First-principles data

Q: What does r²SCAN ΔSCF on r²SCAN+rVV10 geometries give for a Hf atom (in C8H25HfN4; bonded to 4 N, and to 2 O of the surface) of reacted Hf(NMe2)4 (turned into C8H26HfN4O (with H2O from the slab, on Ge and O)) on Ge(100)-(2×1):H,OH with one of each on every dimer and all OH along the same edge of the row (θ = 0.78 nm⁻²) (remark: its lab check passed, but had no case like this; its calibration, in a metal, may not carry over; other products may be lower; less sure for a transition metal in a compound)?
A: The Hf 4f7/2 binding energy (referenced to the vacuum level of the adsorbate-free surface, calibrated to one measured line) is 19.97 eV.

Task: estimate the DD-r²SCAN result for the complex formed by silicon-site aluminum and silicon-site aluminum in β-trisilicon tetranitride (energetically preferred configuration in each charge state) (remark: the pair may not be bound; its two charges lie on unlike sites or axes; not checked against measurements).
Answer: trap level Et − Ev (−1/−2) 2.20 eV, pressure coefficient of the (-1/-2) transition level relative to the valence band maximum 0 meV/GPa and pressure coefficient of the (-1/-2) transition level relative to the conduction band, as depth below the CBM 14 meV/GPa

Task: estimate the HSE06 on r²SCAN geometries result for an O atom (bonded to 2 In and 1 Ga; 3.70 Å from the defect) at interstitial H (charge +1; as a hydroxyl; nearest metals Ga at 2.4 Å, Ga at 2.5 Å, Ga at 2.9 Å, In at 3.0 Å and Ga at 3.1 Å) in amorphous In-Ga oxide (In:Ga = 1:5) (remark: such values missed their lab check; a learned potential made the glass; includes a lasting rearrangement of the glass).
Answer: electric quadrupole coupling constant C_Q of the O-17 nucleus 5.16 MHz

Task: estimate the LAK with a full core hole on r²SCAN geometries result for an O atom (neighbours In at 2.08 Å (which has 5 O), In at 2.10 Å (6 O), In at 2.13 Å (5 O); 2.38 Å from the defect) at an O vacancy (charge +2; the missing O was bonded to 3 In and 1 Ga; nearest metals In at 2.1 Å, Ga at 2.2 Å, In at 2.3 Å, In at 2.6 Å and Ga at 3.4 Å) in amorphous indium gallium oxide with an atomic In:Ga ratio of 1:1 (remark: such values missed their lab check; a learned potential made the glass).
Answer: change in oxygen K-edge X-ray absorption onset energy from that of the same atom without the defect -0.56 eV and O K-edge XAS centroid shift vs. the same atom in the defect-free structure 0.24 eV

Task: estimate the HSE06 on r²SCAN geometries result for an O atom (bonded to 1 In and 3 Zn; 2.38 Å from the defect) at an O vacancy (charge +2; the missing O was bonded to 1 Ga and 2 Zn; nearest metals Zn at 2.0 Å, Ga at 2.4 Å, Zn at 2.7 Å, Zn at 2.8 Å and Ga at 3.3 Å) in amorphous In-Ga-Zn oxide (In:Ga:Zn = 2:1:3) (remark: such values missed their lab check; a learned potential made the glass; includes a lasting rearrangement of the glass).
Answer: electric quadrupole coupling constant C_Q of the O-17 nucleus 2.02 MHz

Q: What does LAK on r²SCAN geometries give for an O atom (bonded to 1 In and 3 Zn; 3.09 Å from the defect) at interstitial H (charge -1; as H on metal; nearest metals Zn at 1.6 Å, In at 2.0 Å, Zn at 2.7 Å, Zn at 2.8 Å and Zn at 3.1 Å) in a-In–Ga–Zn–O with cation ratio In:Ga:Zn = 4:2:3 (remark: such values missed their lab check; a learned potential made the glass; usually not the lowest form at this charge; includes a lasting rearrangement of the glass)?
A: The electric quadrupole coupling constant C_Q of the O-17 nucleus is 2.74 MHz.

Task: estimate the RPBE result for a substitutional molybdenum dopant in Nb (niobium metal) (remark: the same calculation in PBEsol missed its lab check).
Answer: trace of the relaxation volume tensor -2.9 Å³, biaxial strain coefficient of the formation energy, (110) plane, tensile strain positive 15 meV/% and strain derivative of the defect formation energy under uniaxial tension along [100] 9 meV/%

Q: What does optB88-vdW//rev-vdW-DF2 give for the decomposition of surface-bound Ir(CH2CHCH2)3 to surface-bound Ir(CH2CHCH2)2(CH2CHCH) and H on Ir(211) with 2.2 coadsorbed CH2CHCH2 per nm² (cell cross-section 1.82 nm^2) (remark: the same calculation in rev-vdW-DF2 missed its lab check on clean surfaces' barriers)?
A: The activation energy from the adsorbed reactant is 0.24 eV, the Ea,app (from the gas-phase reactant) is -2.24 eV and the TS energy shift, covered minus clean surface, gas-referenced is 2.91 eV.

Task: estimate the PBEsol ΔSCF on r²SCAN+rVV10 geometries result for a C atom (bonded to H, 2 C and Ru, and to Ru of the surface) of intact adsorbed (2,4-dimethylpentadienyl)(ethylcyclopentadienyl)ruthenium on clean RuAl(110) surface (θ = 1.00 nm⁻²) (remark: its lab check passed, but had no case like this; partly dissociated, with a bond stretched by over 18%).
Answer: C 1s core-level binding energy relative to EF (calibrated against one experimental peak) 284.97 eV

Task: estimate the DFT (PBEsol) result for diffusion of the pair of substitutional Sn and a vacancy on Al sites along the Σ5 (310)[001] symmetric tilt grain boundary in CsCl-type IrAl (remark: not checked against measurements).
Answer: defect segregation energy with respect to bulk IrAl (negative = bound) -1.72 eV

Q: What does r²SCAN with half a core hole give for an O atom (neighbours Zn at 1.90 Å (which has 4 O), Zn at 2.01 Å (5 O), In at 2.10 Å (5 O)) in amorphous In-Zn oxide (In:Zn = 1:2) (defect-free, quenched sample 1, 1 eV broadening, energy scale calibrated to ZnO's measured peak) (remark: not checked against measurements; a learned potential made the glass)?
A: The O K-edge XAS peak cross-section (1st of 4 peaks) is 0.99 Mb, the cross section at the 2nd of 4 maxima in the O K-edge NEXAFS is 0.70 Mb, the O K-edge XANES intensity at the top of peak 3 of 4 (as a cross section) is 0.77 Mb and the σ_peak (O K-edge, peak 4 of 4) is 0.64 Mb.

Q: What does ωB97X-D3(BJ) give for the gas-phase ligand-exchange reaction RuF5 + Al(CH3)2Cl → RuClF4 + Al(CH3)2F?
A: The 298 K reaction entropy at 1 bar is -0.1 J/(mol K) and the zero-point energy correction to the reaction enthalpy is -0.3 kJ mol⁻¹.